crystal; symmetry; theory; result
Ni₇Pt₂; P-31m, trigonal; PBEsol; "DOS near E_F (about ±0.2 eV) 1.656 states/eV per atom; spin polarization near E_F -71.93 %; largest on-site spin moment 0.689 μ_B"
BeAg₂SnS₄; I-42m, tetragonal; r2SCAN0; computed energy band gap 2.5 eV
MgZn5S4Te2; R3; PBEsol; cell volume per atom 23 Å3/atom
V₂MoO₈; Cmm2, orthorhombic; LDA; computed energy band gap 0.7 eV